Computed values

| Compound | Symmetry | Case | Functional | Remark | Surface energy γ [J m⁻²] |
|---|---|---|---|---|---|
| MgHg2ZnSe4 | I-4 | (102) surface | r²SCAN+rVV10 | - | 0.44 |
| chalcopyrite-ordered Ga2SbAs(1 1 0) slab | - | - | r²SCAN+rVV10 | - | 0.75 |
| Th2Tl(2 1 1) slab | No. 140 | - | r2SCAN | - | 1.07 |
| NbCrGe(10-10) slab | No. 189 | treated as non-magnetic | PBEsol | - | 2.61 |
| orthorhombic perovskite CaMnO3(0 1 0) slab | - | - | r2SCAN | may be polar | 1.43 |
| PbLa3O6(0 1 1) slab | No. 15 | - | r2SCAN | perhaps lowered by a distortion | 0.66 |
| Y2Ni2Sn(0 0 1) slab | No. 71 | treated as non-magnetic | PBEsol | - | 1.31 |
| double perovskite Ba2ScTaO6(1 1 0) slab | No. 225 | - | r2SCAN | - | 1.48 |
| tetragonal TlSe(2 1 1) slab | - | - | r²SCAN+rVV10 | - | 0.39 |
| BaPdSn3(1 1 2) slab | No. 107 | - | r2SCAN | - | 0.63 |
| Mn2CrO4(0 1 0) slab | No. 15 | - | r2SCAN | - | 1.30 |
| InV2O6(2 0 1) slab | No. 12 | - | r2SCAN | - | 0.79 |
| epsilon-TiO(11-21) slab | - | - | r2SCAN | - | 2.09 |
| Mg5ZnN4(2 0 1) slab | No. 59 | - | r2SCAN | - | 1.11 |
| TlSb | P63mc | (21-30) surface | r2SCAN | - | 0.25 |
| CaZnSi2O6 clinopyroxene(1 1 -1) slab | - | - | r2SCAN | - | 1.04 |